Computed values

Compound; Symmetry; Case; Theory; Remark; Result
hexagonal CrHf2B6(10-10) slab; #191; 9.2 Å film; GGA-PBEsol; doubtful; total magnetic moment per atom 0.09 Bohr magnetons per atom
CsAgBr2; -; (100) film, about 10 Å thick; GGA-PBEsol; -; CBM depth below vacuum 3.24 eV
rhombohedral ZnNiIrBa(11-20) slab; #160; 6.4 Å film; GGA-PBEsol; doubtful: the cells may differ in a second way, such as a distortion that only some of them made, so their differences needn't come from the stated change; D(E) averaged from about 0.2 eV below to about 0.2 eV above EF 0.702 states/eV per atom
tetragonal AlPt3; #127; niobium substituting for platinum (Nb_Pt) (site 3 of 3), 1 in 24; HSE12s; -; D(E) averaged from about 0.4 eV below to about 0.4 eV above EF 0.344 states/eV per atom
tetragonal CuAg4; #87; -; MEAM (force field); -; atomic volume 15.8 A^3/atom
hexagonal InTi4SbN2; #187; -; SCAN+rVV10; doubtful: it includes the strain energy of another functional's geometry; enthalpy of formation -1.23 eV/atom
hexagonal ScYB4; #191; neutral carbon interstitial (C_i), 24-atom cell, from the pure elements; PET-OMat-S (machine-learned potential); -; E_form 2.25 eV
monoclinic Mo15Si2Sb10; #12; far pair; optB88-vdW; -; D(E) averaged from about 0.4 eV below to about 0.4 eV above EF 0.591 states/eV per atom
orthorhombic Zn3HgSTe3; #38; neutral antisite zinc on the mercury sublattice (Zn_Hg), 32-atom cell; MS2; -; "calculated largest eigenvalue gap in the neighborhood of the Fermi level 0.427 eV; calculated energy separation between the highest filled and lowest empty states 0.427 eV"
orthorhombic Cu2PdSe4; #74; neutral selenium vacancy (V_Se) (next to 2 Cu and 2 Pd), 28-atom cell, from the pure elements; GGA-PBEsol; -; E_form 1.03 eV
orthorhombic TaTe4; #66; cobalt substituting for tantalum (Co_Ta), 1 in 8; GGA-PBEsol; -; energy of substitution 2.00 eV
hexagonal Al2Pd4YLa; #187; neutral native palladium interstitial (Pd_i), 32-atom cell; vdW-DF3-opt1; -; D(E) averaged from about 0.4 eV below to about 0.4 eV above EF 0.545 states/eV per atom